Calculated properties

- Cu(100)/BaCu2O2(001) contact: r2SCAN+rVV10 with HSE06 band edges (remark: this method failed a lab check: a barrier's change between two metals on one substrate) electron barrier 0.99 eV, hole barrier 1.60 eV
- WN/6H-SiC(0001) contact: r2SCAN with HSE06 band edges (remark: this method failed its lab check) electron barrier 0.58 eV, hole barrier 2.33 eV; vs lab value: WN on SiC (4H): Schottky barrier for electrons = 0.91 eV (n-type, before anneal)